Simulation summary

Q: What does GGA-PBEsol give for the (001) surface of Sn4S5 (I4/m) (8.3 Å film)?
A: The average DOS within approximately ±0.2 eV of the Fermi level is 0.458 states/eV per atom.

Q: What does HSE06 hybrid DFT give for trigonal As2 Ca1 Ni2 Y1 (P-3m1)?
A: The average DOS within approximately ±0.4 eV of the Fermi level is 0.257 states/eV per atom.

Q: What does DFT-LDA give for an isolated sheet of trigonal vanadium trichloride (VCl3) (P-31m) (N = 2 layers)?
A: The average DOS within approximately ±0.2 eV of the Fermi level is 1.059 states/eV per atom, the spin polarisation in the vicinity of the Fermi level is 100 % and the highest spin moment of any atom is 1.822 Bohr magnetons.

Q: What does HSE06 hybrid DFT give for a neutral Zr vacancy in a sheet of Zr2TiS6 (27-atom cell) (remark: doubtful)?
A: The IP is 7.07 eV.

Task: estimate the BEEF-vdW result for a neutral W vacancy (site 1 of 2) in orthorhombic S8 Ta1 W3 (Imm2) (vs. pure elements, 24 atoms/cell) (remark: doubtful: it includes the strain energy of another functional's geometry).
Answer: ΔE_f 5.64 eV

Task: estimate the TASK result for a substitutional Ag impurity at the Al site in Heusler NbRu2Al (25% Ag-doped).
Answer: average DOS within approximately ±0.4 eV of the Fermi level 0.486 states/eV per atom

Q: What does GGA-PBEsol give for Zr2PtSi2 (C2/m) (remark: doubtful: it relaxed to a cell whose proportions differ from the given one's by over 8%)?
A: The average DOS within approximately ±0.4 eV of the Fermi level is 0.545 states/eV per atom.

Task: estimate the GGA-PBEsol result for a thin (010)-oriented layer of Bi1 S2 Sc1 (approximately 7 Å in thickness, {11-20}-oriented in the parent hexagonal frame, yttrium in place of the outermost scandium).
Answer: ⟨d_NN⟩ 2.592 angstrom, geometric thickness (center to center of the outermost atoms) 5.749 angstrom and distance from a substituted site to the nearest host atom in the film 2.557 angstrom